DFT results

orthorhombic perovskite InYO₃, hole transport
functional: HSE06+SOC
(PF/τ)_max (300 K): 9.7 ×10¹⁰ W/(m K² s)
(PF/τ)_max (600 K): 25 ×10¹⁰ W/(m K² s)
(PF/τ)_max (900 K): 35 ×10¹⁰ W/(m K² s)